rev-vdW-DF2 with HSE06 band edges predicts that an interstitial carbon atom in γ-indium monoselenide (with the pure elements as reservoirs) (remark: a lower state may be missing; not checked against measurements) has an energetically most favorable charge state, Fermi level halfway between VBM and CBM of -1 e.
HSE06 hybrid DFT gives an interstitial nickel atom in monoclinic hafnium oxide (P21/c, No. 14) (net spin 0 μB at charge +2 and 1 μB at charge +1) (remark: a lower electronic state was found; such values missed their lab check) a PL FWHM (0 K, electron capture, initial charge +2) of 0.64 eV.